Calculated properties

| formula | system | functional | remark | average bond length for the stretching mode [Å] |
|---|---|---|---|---|
| SiO2(101) (α-cristobalite, 4.9 single silanols/nm²) | band of the Si-O stretch of O bonded to Hf and Si (mixed with the Hf-O stretch of O bonded to Hf and Si; one mode per cell) at the reacting site after the step O-HfI3* + H → O-HfI2* + HI (earlier: HfI4 binds at O-H and loses I as HI), lateral cell size 1.6 nm² | rev-vdW-DF2 | the product may have lower forms | 1.624 |